WC predicts that tetragonal InGaTe5 (space group I-4) (remark: doubtful: it includes the strain energy of another functional's geometry) has an energy of mixing ΔE_mix (reference states: Ga2Te5 and In2Te5, both in space group I4/m) of 4.657 meV per atom.